Compound; Space group; Theory; Result
Ti4ZnBi2; I4/mcm; r2SCAN; "site moments (Ti) 0.93 μB; site moments (Bi) -0.07 μB"
CH6O8P2Pu; P21/c; r2SCAN+rVV10; site moments (Pu) 3.55 μB
CeInOS2; P4/nmm; r2SCAN; site moments (Ce) 0.70 μB
CsLiPuO3; P21/m; r2SCAN; site moments (Pu) 3.49 μB